Computed values

Compound & Symmetry & Theory & Result \\
\hline
Cr₂NiRh₆ intermetallic & Fmmm & r²SCAN & V/N 13.2 Å^3/atom \\
La3Ni2Cu2Ge2Si2 & Immm & r²SCAN & d_NN(Ni–Si) 2.31 Å; d_NN(Ni–Ge) 2.37 Å; d_NN(Cu–Si) 2.46 Å; d_NN(La–Cu) 3.14 Å; d_NN(La–Ni) 3.21 Å \\